Simulation summary

Task: estimate the r2SCAN meta-GGA result for the (1 1 4) surface of Ta3Tc [P4/mmm].
Answer: surface energy 3.19 J/m²

Q: What does r2SCAN meta-GGA give for the (10-11) surface of MgBe2P2 [P-3m1]?
A: The surface energy is 0.60 J/m².

Q: What does r2SCAN meta-GGA give for the (10-1) surface of Li3La2(BO3)3 [P21/c] (remark: perhaps lowered by a distortion)?
A: The surface energy is 0.83 J/m².

Task: estimate the r2SCAN meta-GGA result for the (1 0 -2) surface of La2Cu7Ga3 [P2/m].
Answer: surface energy 1.26 J/m²

Task: estimate the r2SCAN meta-GGA result for the (0001) surface of Ho5Si3C [P63/mcm].
Answer: surface energy 1.16 J/m²

Task: estimate the r2SCAN meta-GGA result for the (100) surface of GdFeO3 [Pnma].
Answer: surface energy 1.23 J/m²

Task: estimate the r2SCAN+rVV10 result for the (0 4 3) surface of In15GaSb16 [Cm].
Answer: surface energy 0.50 J/m²

Task: estimate the r2SCAN+U+rVV10 result for the (1 0 1) surface of MgCoO2 [P21/m].
Answer: surface energy 1.23 J/m²

Q: What does r2SCAN meta-GGA give for the (1 1 0) surface of CaZn2Al2 [I4/mmm]?
A: The surface energy is 1.14 J/m².

Q: What does r2SCAN meta-GGA give for the (010) surface of MnCoAl5 [Cmcm]?
A: The surface energy is 1.54 J/m².

Task: estimate the r2SCAN meta-GGA result for the (114) surface of WRu2 [I41/amd].
Answer: surface energy 2.90 J/m²

Q: What does r2SCAN meta-GGA give for the (1 0 0) surface of Lu2Pt [Pnma]?
A: The surface energy is 1.35 J/m².

Q: What does r2SCAN meta-GGA give for the (1 3 0) surface of Hf3ZnO [Cmcm]?
A: The surface energy is 1.74 J/m².

Q: What does r2SCAN+rVV10 give for the (101) surface of HgSnBi2 [Pmmn] (remark: perhaps lowered by a distortion)?
A: The surface energy is 0.48 J/m².

Q: What does r2SCAN+rVV10 give for the (1 1 2) surface of MgGa2GeN4 [I-42m] (remark: may be polar)?
A: The surface energy is 2.82 J/m².

Q: What does r2SCAN+rVV10 give for the (0 0 1) surface of GeTe3 [P1]?
A: The surface energy is 0.32 J/m².

Q: What does r2SCAN meta-GGA give for the (11-20) surface of Hf2PdAl3 [P63/mmc]?
A: The surface energy is 1.87 J/m².

Q: What does r2SCAN meta-GGA give for the (0 1 0) surface of Ba17PbCr12S36 [C2]?
A: The surface energy is 0.58 J/m².

Task: estimate the r2SCAN+U+rVV10 result for the (110) surface of PdV2O6 [P42/mnm].
Answer: surface energy 0.81 J/m²

Q: What does r2SCAN meta-GGA give for the (1 0 1) surface of Sr3P4 [Fdd2]?
A: The surface energy is 0.65 J/m².

As measured, Zr (α (hcp), P63/mmc) has a mean surface energy of 1.9 J/m².
Q: What does r2SCAN meta-GGA give for the (1 1 0) surface of face-centered cubic Zr?
A: The surface energy is 1.74 J/m².

Task: estimate the r2SCAN meta-GGA result for the (0001) surface of Zn17VW18N36 [P-3m1].
Answer: surface energy 1.69 J/m²

Q: What does r2SCAN meta-GGA give for the (11-20) surface of ErBiO3 [R3c] (remark: perhaps lowered by a distortion)?
A: The surface energy is 0.95 J/m².

Q: What does r2SCAN+rVV10 give for the (1 1 0) surface of Ta8W [I4/mmm]?
A: The surface energy is 2.92 J/m².

Task: estimate the r2SCAN meta-GGA result for the (10-10) surface of YAlTeO6 [P-31c].
Answer: surface energy 1.42 J/m²

Q: What does r2SCAN+rVV10 give for the (0 1 0) surface of Ag8CoSn3Te4S8 [Fmm2]?
A: The surface energy is 0.42 J/m².

Task: estimate the r2SCAN meta-GGA result for the (0 0 1) surface of SrCaMnO4 [I4mm].
Answer: surface energy 0.77 J/m²

Q: What does r2SCAN meta-GGA give for the (1 0 1) surface of Sn3SiO5 [P21]?
A: The surface energy is 0.14 J/m².

Task: estimate the r2SCAN meta-GGA result for the (11-23) surface of Pr2Rh3Ge [R-3m].
Answer: surface energy 1.34 J/m²

Q: What does r2SCAN+rVV10 give for the (1 0 0) surface of rock-salt ScSb [Fm-3m]?
A: The surface energy is 0.75 J/m².

Task: estimate the r2SCAN+rVV10 result for the (0001) surface of Zr5Pb3 [P63/mcm].
Answer: surface energy 1.59 J/m²

Q: What does r2SCAN+rVV10 give for the (1 2 0) surface of Ir2SnSb [Pmc21]?
A: The surface energy is 1.79 J/m².